DFT results

DFT (PBEsol) run on D023 Pd3Tl, Pb_Tl defect, 12.5% Pb doping finished: density of states within about 0.4 eV of the Fermi level = 0.426 states/eV per atom
DFT (PBE) run on Hf4S2Se3Te3 (P3m1, no. 156), Zr_Hf defect (site 3 of 4), sublattice concentration 1/12 (remark: doubtful) finished: density of states within about 0.4 eV of the Fermi level = 0.140 states/eV per atom